Calculated properties

With DFT-PBEsol, we obtain for ordered Ge0.75Si0.25 [P2_1/m, No. 11] (+2% biaxial strain parallel to (001)) a wavenumber of the lowest-lying optical phonon at the Brillouin zone centre (negative if imaginary) of 52.47 cm⁻¹. Calculations on LiLuO2 [I41/amd] with DFT-r2SCAN yield an average electron effective mass of 0.44 m_0. With HSE06+D3, we obtain for C3H12GaN [R3m, No. 160] (at a pressure of 6 GPa) a volume change of -24.06 %. With PET-OMAD-S (machine-learned potential), we obtain for Ga5AlP5As [P3m1, No. 156] an enthalpy of formation of -0.41 eV per atom. Calculations on CuCl (copper(I) chloride) [F-43m, No. 216] (keeping the CuBr lattice) with GFN1-xTB (tight binding) yield a compression modulus of 28 GPa. Experiment gives unstrained CuCl (zincblende, F-43m) a bulk modulus of 39.33 GPa (single crystal, adiabatic, ultrasonic pulse). Calculations on LuNi2Si3 [I4/mmm, No. 139] (keeping the ScNi2Si3 lattice) with MS1 yield an average DOS within approximately ±0.4 eV of the Fermi level of 0.432 states/eV per atom. With vdW-DF-C09, we obtain for Ti6IrBi [Pm-3] (remark: without LO-TO splitting) a maximum zone-center phonon frequency (no LO-TO splitting) of 316 cm⁻¹. With rigid-ion Morse (force field), we obtain for Ba2SnTiO6 [P4/mmm] (started as P4/mmm) a V/N of 13.4 Å^3/atom. With evGW0@r2SCAN, we obtain for MgCd2Hg2Te5 [Imm2, No. 44] (+1.5% biaxial strain parallel to (001)) a calculated minimum direct band gap of 0.973 eV. Calculations on Cd2Zn4STe2Se3 [Cm, No. 8] (-3% biaxial strain parallel to (001)) with DFT-PBEsol yield a V/N of 24.4 Å^3/atom. Calculations on ScAgSe2 [P3m1] with sX-LDA yield a calculated minimum direct band gap of 2.304 eV. With PBEsol+SOC, we obtain for InFeIr2 [Fm-3m, No. 225] a magnetization M of 1.05 Bohr magnetons per atom.